Q: What does HSE give for SrCaZnBiAs (Ima2)?
A: The calculated min. direct gap is 1.12 eV, the ρ is 5.47 g/cm³ and the decomposition energy (negative if stable) is 90 meV/atom.

Task: estimate the HSE result for BiRhO3 (Pnma).
Answer: calculated min. direct gap 1.98 eV

Q: What does HSE give for In2TeSe2 (Cc)?
A: The calculated min. direct gap is 1.61 eV.

Q: What does r²SCAN give for TbN (Fm-3m) (remark: 4f levels left out)?
A: The calculated min. direct gap is 0.67 eV.